Calculated properties

We ran r²SCAN on wolframite indium tantalate (temperature: 300, grain: 20) and found that its κL anisotropy (max/min) at 300 K from the r²SCAN phonon BTE is 1.64, its fraction of the phonon thermal conductivity carried by interband tunneling at 300 K (r2SCAN BTE) is 3 % and its 4ph scattering rate Γ_4ph normalised by the total rate for heat-carrying modes at 300 K (BTE with r2SCAN force constants) is 4 %.
We ran r2SCAN+rVV10 on Mg2Sb2Sr (#164) (temperature: 300, grain: 50) and found that its κL anisotropy (max/min) at 300 K from the r²SCAN phonon BTE is 1.06, its average LTC at 300 K excluding isotope scattering, from r2SCAN Boltzmann transport calculations is 8.26 W m-1 K-1, its fraction of the phonon thermal conductivity carried by interband tunneling at 300 K (r2SCAN BTE) is 1 %, its 4ph scattering rate Γ_4ph normalised by the total rate for heat-carrying modes at 300 K (BTE with r2SCAN force constants) is 11 % and its r²SCAN+vdW ratio κph(50 nm grains)/κph(bulk) at 300 K is 51 %.
We ran r²SCAN on anatase titanium dioxide (#141) and found that its κL anisotropy (max/min) at 300 K from the r²SCAN phonon BTE is 2.05, its minimum principal component of κph(300 K) from the BTE at the r²SCAN level is 5.83 W m-1 K-1, its r2SCAN BTE mode-averaged phonon linewidth normalized by frequency at 300 K is 3.9 %, its LTC in the direction of easiest heat flow at 300 K from the phonon Boltzmann equation at the r2SCAN level is 11.97 W m-1 K-1, its mean free path above which phonons carry half of the heat at 300 K (Boltzmann transport, r²SCAN) is 22.2 nm and its average LTC at 300 K excluding isotope scattering, from r2SCAN Boltzmann transport calculations is 9.95 W m-1 K-1.